DFT results

| crystal | space group | system | theory | mean distance from N to 3 Sn neighbours (for the defect's N) [Å] | net spin moment [μB] |
|---|---|---|---|---|---|
| α-SnO | P4/nmm | In on Sn's site next to N on O's site, charge 0, Cs symmetry | DFT-r2SCAN | 2.156 | 0 |